Simulation summary

PtRh(001) surface (P4/nmm), 7.7 Å thick; DFT (r2SCAN); mean density of states in a window of roughly ±0.2 eV centred on EF 1.173 states/eV per atom
Cd6SeTe5 (P1), point defect Br_Se, on 1 of 4 sublattice sites; vdW-DF2 (remark: doubtful: it includes the strain energy of another functional's geometry); ΔE_sub -0.16 eV
BaNiO2 (Cmcm), Ir substituting for Ni, 1 in 8; rMS-RPBEl; total magnetization of the cell 1.002 Bohr magnetons; highest spin magnetic moment among all atomic sites 0.416 Bohr magnetons
Mg2CdZnO4 (I-42m), (100) surface, 7.1 Å film; vdW-DF2; EA 6.46 eV
Ba2Te2Se3S (Amm2); DFT (PBEsol); mean density of states in a window of roughly ±0.4 eV centred on EF 0.212 states/eV per atom; BaTeSe2–BaTeS2 mixing energy (P4mm endmembers as reference) 6.026 meV/atom
Ni2Sc4ZnLi (P4/mmm); DFT (r2SCAN); average volume per atom 17.4 A^3/atom
In2Al4PSb5 (Aem2); DFT (PBEsol); formation energy from the elements -0.13 eV/atom
MgZnSSe (P63mc), (10-10) surface, 10.4 Å film; AM05 (remark: doubtful: it includes the strain energy of another functional's geometry); surface formation energy 0.56 J/m2
ZnO (Pm-3n), F substituting for O, 1 in 12; DFT (PBEsol); computed maximum gap around the Fermi energy 0.826 eV; computed E_LUMO − E_HOMO 0.000 eV; vs measured: undoped ZnO (phase not stated): band gap = 3.2 eV (near room temperature)
Al2Ga3P4Sb (Cm); r²SCAN+SOC (remark: doubtful: it includes the strain energy of another functional's geometry); formation energy from the elements -0.51 eV/atom
La8Ge5Bi (I-4), point defect Ga_Ge (site 1 of 2), on 1 of 10 sublattice sites; HSE12s+SOC; mean density of states in a window of roughly ±0.4 eV centred on EF 0.497 states/eV per atom
IrCo5Al2 (Amm2); PBEsol+DMFT; largest paramagnetic-state d-shell local moment at long times 0.692 Bohr magnetons; max. d-shell μ_inst 1.558 Bohr magnetons
Ga2NAs (Pmc21), point defect V_Ga× (site 2 of 2), 32-atom supercell; hybrid DFT (HSE06); mean density of states in a window of roughly ±0.4 eV centred on EF 0.151 states/eV per atom
Cs2CaI3Cl (Immm); hybrid DFT (HSE06); ρ_calc 3.620 g/cc; average nearest-neighbor distance 3.231 Å; unit-cell edge length a 5.417 Å; b 6.185 Å; c-axis length 19.77 Å; ⟨dNN⟩ for I 3.142 Å
Ti3MoCo2Cu2 (P4mm), neutral Mo vacancy, 32-atom cell; DFT (PBEsol) (remark: doubtful: the result may have an error that comes from the set-up or the analysis); average outward relaxation of the first-neighbor shell around the defect -0.045 Å
Pb3SeTe2(110) surface (P4/nmm), 9.6 Å thick; r²SCAN+rVV10; EA 3.71 eV